Calculations on a C atom (in a molecule with no bond to the surface; bonded to 2 H, O and C) of intact adsorbed BuOH on amorphous SiO2 with 4.1 OH per nm² (coverage 0.69 per nm²) with r2SCAN ΔSCF on r2SCAN+rVV10 geometries (remark: not checked against measurements; one small patch, and a learned potential made the glass; the surface is metastable, as it has a lower form) yield a core-level C 1s binding-energy shift (relative to C bonded to 2 H, O and C in gaseous BuOH) of -0.14 eV, an initial-state part of the C 1s shift (relative to C bonded to 2 H, O and C in gaseous BuOH) of 0.59 eV and a final-state (screening) part of the C 1s shift (relative to C bonded to 2 H, O and C in gaseous BuOH) of -0.73 eV.

Calculations on a C atom (bonded to 3 H and Si; one of 3 alike) of intact adsorbed SiMe3F on clean Ru(0001) surface (surface coverage 0.99 nm⁻²) with PBEsol ΔSCF on r2SCAN+rVV10 geometries (remark: not checked against measurements; at best metastable, as a reacted form is lower) yield a core-level C 1s binding-energy shift (relative to C bonded to 3 H and Si in gaseous SiMe3F, after adding the adsorbate-free surface's work function) of -1.03 eV.